Relaxed structures from a DFT study of the solute Si on the (111) surface of Co (Fm-3m); unreconstructed, with the B step (close-packed, with a triangular microfacet), on the vicinal (332) surface with terraces 11.3 Å wide, one Si per 7.3 Å of step

They can include metastable forms, forms that only their symmetry keeps from distorting, and reference structures, such as a clean host or a free molecule. Many lattices were held, and may come from another functional.

A slab (80 Co and 1 Si atoms, net moment 131.8 μB), relaxed in PBEsol with the first 39 atoms held:
81
Lattice="7.3446 0 0 0 11.4832 0 0 0 23.6" pbc="T T F"
Co 1.224 7.307 5.502
Co 3.672 7.307 5.502
Co 6.121 7.307 5.502
Co 0 9.395 5.871
Co 2.448 9.395 5.871
Co 4.896 9.395 5.871
Co 1.224 0 6.24
Co 3.672 0 6.24
Co 6.121 0 6.24
Co 0 2.088 6.609
Co 2.448 2.088 6.609
Co 4.896 2.088 6.609
Co 1.224 4.176 6.978
Co 3.672 4.176 6.978
Co 6.121 4.176 6.978
Co 0 6.264 7.347
Co 2.448 6.264 7.347
Co 4.896 6.264 7.347
Co 1.224 8.351 7.716
Co 3.672 8.351 7.716
Co 6.121 8.351 7.716
Co 0 10.439 8.086
Co 2.448 10.439 8.086
Co 4.896 10.439 8.086
Co 1.224 1.044 8.455
Co 3.672 1.044 8.455
Co 6.121 1.044 8.455
Co 0 3.132 8.824
Co 2.448 3.132 8.824
Co 4.896 3.132 8.824
Co 1.224 5.22 9.193
Co 3.672 5.22 9.193
Co 6.121 5.22 9.193
Co 0 7.307 9.562
Co 2.448 7.307 9.562
Co 4.896 7.307 9.562
Co 1.224 9.395 9.931
Co 3.672 9.395 9.931
Co 6.121 9.395 9.931
Co 0 0.002 10.292
Co 2.444 11.48 10.308
Co 4.9 11.48 10.308
Co 1.225 2.097 10.669
Co 3.672 2.093 10.67
Co 6.119 2.097 10.669
Co 0 4.198 11.056
Co 2.449 4.199 11.059
Co 4.895 4.199 11.059
Co 1.224 6.28 11.44
Co 3.672 6.279 11.425
Co 6.121 6.28 11.44
Co 0 8.344 11.768
Co 2.453 8.355 11.795
Co 4.892 8.355 11.795
Co 1.235 10.453 12.128
Co 6.11 10.453 12.128
Co 3.672 10.438 12.174
Co 0 1.045 12.52
Co 2.447 1.037 12.537
Co 4.897 1.037 12.537
Co 1.225 3.139 12.893
Co 3.672 3.136 12.896
Co 6.12 3.139 12.893
Co 0 5.241 13.302
Co 2.442 5.272 13.312
Co 4.902 5.272 13.312
Co 1.222 7.329 13.615
Co 3.672 7.328 13.599
Co 6.122 7.329 13.615
Si 0 9.396 13.991
Co 2.457 9.411 13.954
Co 4.887 9.411 13.954
Co 3.672 0.006 14.334
Co 1.224 11.471 14.321
Co 6.12 11.471 14.321
Co 0 2.068 14.675
Co 2.443 2.059 14.679
Co 4.901 2.059 14.679
Co 1.224 4.109 14.997
Co 3.672 4.111 14.991
Co 6.121 4.109 14.997

A slab (80 Co and 1 Si atoms, net moment 131.4 μB), relaxed in PBEsol with the first 39 atoms held:
81
Lattice="7.3446 0 0 0 11.4832 0 0 0 23.6" pbc="T T F"
Co 1.224 7.307 5.502
Co 3.672 7.307 5.502
Co 6.121 7.307 5.502
Co 0 9.395 5.871
Co 2.448 9.395 5.871
Co 4.896 9.395 5.871
Co 1.224 0 6.24
Co 3.672 0 6.24
Co 6.121 0 6.24
Co 0 2.088 6.609
Co 2.448 2.088 6.609
Co 4.896 2.088 6.609
Co 1.224 4.176 6.978
Co 3.672 4.176 6.978
Co 6.121 4.176 6.978
Co 0 6.264 7.347
Co 2.448 6.264 7.347
Co 4.896 6.264 7.347
Co 1.224 8.351 7.716
Co 3.672 8.351 7.716
Co 6.121 8.351 7.716
Co 0 10.439 8.086
Co 2.448 10.439 8.086
Co 4.896 10.439 8.086
Co 1.224 1.044 8.455
Co 3.672 1.044 8.455
Co 6.121 1.044 8.455
Co 0 3.132 8.824
Co 2.448 3.132 8.824
Co 4.896 3.132 8.824
Co 1.224 5.22 9.193
Co 3.672 5.22 9.193
Co 6.121 5.22 9.193
Co 0 7.307 9.562
Co 2.448 7.307 9.562
Co 4.896 7.307 9.562
Co 1.224 9.395 9.931
Co 3.672 9.395 9.931
Co 6.121 9.395 9.931
Co 2.449 0.002 10.3
Co 4.896 0.002 10.3
Co 0 11.48 10.295
Co 1.223 2.09 10.664
Co 3.672 2.096 10.668
Co 6.122 2.09 10.664
Co 0 4.191 11.043
Co 2.45 4.197 11.054
Co 4.895 4.197 11.054
Co 1.234 6.291 11.406
Co 3.672 6.287 11.424
Co 6.11 6.291 11.406
Co 0 8.361 11.809
Co 2.448 8.357 11.812
Co 4.896 8.357 11.812
Co 1.224 10.438 12.162
Co 3.672 10.438 12.167
Co 6.121 10.438 12.162
Co 0 1.039 12.523
Co 2.446 1.044 12.532
Co 4.899 1.044 12.532
Co 1.236 3.119 12.877
Co 3.672 3.136 12.898
Co 6.109 3.119 12.877
Si 0 5.276 13.266
Co 2.467 5.254 13.304
Co 4.877 5.254 13.304
Co 1.233 7.335 13.614
Co 3.672 7.329 13.615
Co 6.112 7.335 13.614
Co 0 9.412 13.957
Co 2.442 9.402 13.955
Co 4.903 9.402 13.955
Co 1.222 0.003 14.317
Co 3.672 0.005 14.319
Co 6.122 0.003 14.317
Co 0 2.069 14.667
Co 2.444 2.08 14.685
Co 4.901 2.08 14.685
Co 1.219 4.121 14.969
Co 3.672 4.104 15.01
Co 6.125 4.121 14.969

A slab (80 Co and 1 Si atoms, net moment 131.6 μB), relaxed in PBEsol with the first 39 atoms held:
81
Lattice="7.3446 0 0 0 11.4832 0 0 0 23.6" pbc="T T F"
Co 1.224 7.307 5.502
Co 3.672 7.307 5.502
Co 6.121 7.307 5.502
Co 0 9.395 5.871
Co 2.448 9.395 5.871
Co 4.896 9.395 5.871
Co 1.224 0 6.24
Co 3.672 0 6.24
Co 6.121 0 6.24
Co 0 2.088 6.609
Co 2.448 2.088 6.609
Co 4.896 2.088 6.609
Co 1.224 4.176 6.978
Co 3.672 4.176 6.978
Co 6.121 4.176 6.978
Co 0 6.264 7.347
Co 2.448 6.264 7.347
Co 4.896 6.264 7.347
Co 1.224 8.351 7.716
Co 3.672 8.351 7.716
Co 6.121 8.351 7.716
Co 0 10.439 8.086
Co 2.448 10.439 8.086
Co 4.896 10.439 8.086
Co 1.224 1.044 8.455
Co 3.672 1.044 8.455
Co 6.121 1.044 8.455
Co 0 3.132 8.824
Co 2.448 3.132 8.824
Co 4.896 3.132 8.824
Co 1.224 5.22 9.193
Co 3.672 5.22 9.193
Co 6.121 5.22 9.193
Co 0 7.307 9.562
Co 2.448 7.307 9.562
Co 4.896 7.307 9.562
Co 1.224 9.395 9.931
Co 3.672 9.395 9.931
Co 6.121 9.395 9.931
Co 0.001 0.003 10.296
Co 2.447 0.003 10.296
Co 4.896 0.006 10.295
Co 1.224 2.096 10.668
Co 3.672 2.098 10.67
Co 6.121 2.098 10.67
Co 0.001 4.206 11.059
Co 2.447 4.206 11.059
Co 4.896 4.198 11.061
Co 1.224 6.289 11.419
Co 3.669 6.273 11.446
Co 6.123 6.273 11.446
Co 2.451 8.357 11.809
Co 4.896 8.355 11.809
Co 7.342 8.357 11.809
Co 1.224 10.439 12.162
Co 3.674 10.439 12.164
Co 6.119 10.439 12.164
Co 2.45 1.037 12.534
Co 4.896 1.047 12.529
Co 7.343 1.037 12.534
Co 1.224 3.102 12.829
Co 3.681 3.134 12.887
Co 6.112 3.134 12.887
Co 4.896 5.236 13.321
Co 0.003 5.259 13.291
Co 2.445 5.259 13.291
Co 1.224 7.332 13.6
Co 3.677 7.325 13.614
Co 6.116 7.325 13.614
Co 2.451 9.414 13.955
Co 4.896 9.412 13.956
Co 7.342 9.414 13.955
Co 3.673 0.013 14.322
Co 6.12 0.013 14.322
Co 1.224 11.471 14.322
Co 0.001 2.06 14.678
Co 2.447 2.06 14.678
Co 4.896 2.086 14.68
Si 1.224 4.094 14.979
Co 3.664 4.115 15.007
Co 6.129 4.115 15.007

A slab (81 Co and 1 Si atoms, net moment 133.3 μB), relaxed in PBEsol with the first 39 atoms held:
82
Lattice="7.3446 0 0 0 11.4832 0 0 0 23.6" pbc="T T F"
Co 1.224 7.307 5.502
Co 3.672 7.307 5.502
Co 6.121 7.307 5.502
Co 0 9.395 5.871
Co 2.448 9.395 5.871
Co 4.896 9.395 5.871
Co 1.224 0 6.24
Co 3.672 0 6.24
Co 6.121 0 6.24
Co 0 2.088 6.609
Co 2.448 2.088 6.609
Co 4.896 2.088 6.609
Co 1.224 4.176 6.978
Co 3.672 4.176 6.978
Co 6.121 4.176 6.978
Co 0 6.264 7.347
Co 2.448 6.264 7.347
Co 4.896 6.264 7.347
Co 1.224 8.351 7.716
Co 3.672 8.351 7.716
Co 6.121 8.351 7.716
Co 0 10.439 8.086
Co 2.448 10.439 8.086
Co 4.896 10.439 8.086
Co 1.224 1.044 8.455
Co 3.672 1.044 8.455
Co 6.121 1.044 8.455
Co 0 3.132 8.824
Co 2.448 3.132 8.824
Co 4.896 3.132 8.824
Co 1.224 5.22 9.193
Co 3.672 5.22 9.193
Co 6.121 5.22 9.193
Co 0 7.307 9.562
Co 2.448 7.307 9.562
Co 4.896 7.307 9.562
Co 1.224 9.395 9.931
Co 3.672 9.395 9.931
Co 6.121 9.395 9.931
Co 0.001 0.002 10.301
Co 2.448 0.004 10.301
Co 4.896 0.002 10.301
Co 1.222 2.094 10.671
Co 3.674 2.094 10.671
Co 6.121 2.099 10.669
Co 2.448 4.182 11.02
Co -0.001 4.206 11.059
Co 4.897 4.206 11.059
Co 1.221 6.295 11.424
Co 3.676 6.295 11.424
Co 6.121 6.29 11.417
Co 2.448 8.353 11.832
Co 4.898 8.365 11.803
Co 7.343 8.365 11.803
Co 1.229 10.441 12.17
Co 3.668 10.441 12.17
Co 6.121 10.448 12.166
Co 2.448 1.045 12.54
Co 4.898 1.037 12.533
Co 7.343 1.037 12.533
Co 1.219 3.128 12.897
Co 3.678 3.128 12.897
Co 6.121 3.135 12.896
Co 2.448 5.182 13.16
Co 4.908 5.241 13.291
Co 7.333 5.241 13.291
Co 6.121 7.326 13.591
Co 1.209 7.327 13.662
Co 3.688 7.327 13.662
Co 0 9.415 13.955
Co 2.448 9.406 13.976
Co 4.897 9.415 13.955
Co 1.227 0.011 14.323
Co 3.67 0.011 14.323
Co 6.121 0.01 14.325
Co 0.004 2.082 14.683
Co 2.448 2.105 14.695
Co 4.893 2.082 14.683
Co 6.121 4.106 15.009
Co 1.21 4.161 15.02
Co 3.686 4.161 15.02
Si 2.448 6.146 15.231

A slab (81 Co and 1 Si atoms, net moment 133.3 μB), relaxed in PBEsol with the first 39 atoms held:
82
Lattice="7.3446 0 0 0 11.4832 0 0 0 23.6" pbc="T T F"
Co 1.224 7.307 5.502
Co 3.672 7.307 5.502
Co 6.121 7.307 5.502
Co 0 9.395 5.871
Co 2.448 9.395 5.871
Co 4.896 9.395 5.871
Co 1.224 0 6.24
Co 3.672 0 6.24
Co 6.121 0 6.24
Co 0 2.088 6.609
Co 2.448 2.088 6.609
Co 4.896 2.088 6.609
Co 1.224 4.176 6.978
Co 3.672 4.176 6.978
Co 6.121 4.176 6.978
Co 0 6.264 7.347
Co 2.448 6.264 7.347
Co 4.896 6.264 7.347
Co 1.224 8.351 7.716
Co 3.672 8.351 7.716
Co 6.121 8.351 7.716
Co 0 10.439 8.086
Co 2.448 10.439 8.086
Co 4.896 10.439 8.086
Co 1.224 1.044 8.455
Co 3.672 1.044 8.455
Co 6.121 1.044 8.455
Co 0 3.132 8.824
Co 2.448 3.132 8.824
Co 4.896 3.132 8.824
Co 1.224 5.22 9.193
Co 3.672 5.22 9.193
Co 6.121 5.22 9.193
Co 0 7.307 9.562
Co 2.448 7.307 9.562
Co 4.896 7.307 9.562
Co 1.224 9.395 9.931
Co 3.672 9.395 9.931
Co 6.121 9.395 9.931
Co 0.003 -0.001 10.298
Co 2.445 -0.001 10.298
Co 4.896 0.002 10.305
Co 1.224 2.093 10.669
Co 3.672 2.09 10.672
Co 6.121 2.09 10.672
Co 0 4.198 11.056
Co 2.449 4.198 11.056
Co 4.896 4.194 11.053
Co 1.224 6.278 11.443
Co 3.673 6.279 11.428
Co 6.12 6.279 11.428
Co 0.004 8.35 11.795
Co 2.444 8.35 11.795
Co 4.896 8.363 11.803
Co 1.224 10.438 12.182
Co 3.675 10.45 12.153
Co 6.118 10.45 12.153
Co 2.454 1.04 12.521
Co 7.338 1.04 12.521
Co 4.896 1.035 12.552
Co 1.224 3.132 12.892
Co 3.674 3.136 12.896
Co 6.119 3.136 12.896
Co 0 5.248 13.302
Co 2.449 5.248 13.302
Co 4.896 5.237 13.295
Co 1.224 7.322 13.626
Co 3.677 7.313 13.6
Co 6.116 7.313 13.6
Co 4.896 9.409 13.944
Co 2.505 9.372 13.95
Co 7.288 9.372 13.95
Co 1.224 0.065 14.344
Co 3.668 11.479 14.337
Co 6.125 11.479 14.337
Co 2.453 2.083 14.679
Co 4.896 2.078 14.685
Co 7.34 2.083 14.679
Co 1.224 4.117 14.995
Co 3.674 4.122 14.999
Co 6.119 4.122 14.999
Si 1.224 9.797 15.717

A slab (81 Co and 1 Si atoms, net moment 133.4 μB), relaxed in PBEsol with the first 39 atoms held:
82
Lattice="7.3446 0 0 0 11.4832 0 0 0 23.6" pbc="T T F"
Co 1.224 7.307 5.502
Co 3.672 7.307 5.502
Co 6.121 7.307 5.502
Co 0 9.395 5.871
Co 2.448 9.395 5.871
Co 4.896 9.395 5.871
Co 1.224 0 6.24
Co 3.672 0 6.24
Co 6.121 0 6.24
Co 0 2.088 6.609
Co 2.448 2.088 6.609
Co 4.896 2.088 6.609
Co 1.224 4.176 6.978
Co 3.672 4.176 6.978
Co 6.121 4.176 6.978
Co 0 6.264 7.347
Co 2.448 6.264 7.347
Co 4.896 6.264 7.347
Co 1.224 8.351 7.716
Co 3.672 8.351 7.716
Co 6.121 8.351 7.716
Co 0 10.439 8.086
Co 2.448 10.439 8.086
Co 4.896 10.439 8.086
Co 1.224 1.044 8.455
Co 3.672 1.044 8.455
Co 6.121 1.044 8.455
Co 0 3.132 8.824
Co 2.448 3.132 8.824
Co 4.896 3.132 8.824
Co 1.224 5.22 9.193
Co 3.672 5.22 9.193
Co 6.121 5.22 9.193
Co 0 7.307 9.562
Co 2.448 7.307 9.562
Co 4.896 7.307 9.562
Co 1.224 9.395 9.931
Co 3.672 9.395 9.931
Co 6.121 9.395 9.931
Co 0 0.001 10.303
Co 2.448 11.482 10.303
Co 4.897 11.482 10.303
Co 1.223 2.094 10.669
Co 3.672 2.091 10.67
Co 6.122 2.094 10.669
Co 0 4.199 11.056
Co 2.447 4.196 11.056
Co 4.898 4.196 11.056
Co 1.227 6.279 11.43
Co 3.672 6.279 11.431
Co 6.118 6.279 11.43
Co 0 8.349 11.792
Co 2.449 8.359 11.804
Co 4.896 8.359 11.804
Co 1.227 10.437 12.17
Co 3.672 10.437 12.164
Co 6.118 10.437 12.17
Co 0 1.041 12.535
Co 2.453 1.046 12.516
Co 4.892 1.046 12.516
Co 1.222 3.136 12.895
Co 3.672 3.142 12.895
Co 6.122 3.136 12.895
Co 0 5.248 13.302
Co 2.449 5.244 13.302
Co 4.895 5.244 13.302
Co 1.226 7.318 13.601
Co 3.672 7.323 13.598
Co 6.119 7.318 13.601
Co 0 9.369 13.967
Co 2.446 9.404 13.965
Co 4.899 9.404 13.965
Co 1.252 0.015 14.34
Co 3.672 0.003 14.313
Co 6.093 0.015 14.34
Co 0 2.066 14.693
Co 2.451 2.077 14.676
Co 4.894 2.077 14.676
Co 1.224 4.113 14.994
Co 3.672 4.12 15
Co 6.121 4.113 14.994
Si 0 10.499 15.9
